r2SCAN run on Ti5TaN6 (C2/m, #12), gallium dissolved at low concentration finished: solution energy of Ga on the N site = 4.96 eV, E_sol(Ga_N) at the solubility limit = 5.23 eV, volume change per Ga atom substituting for N = 12.7 Å³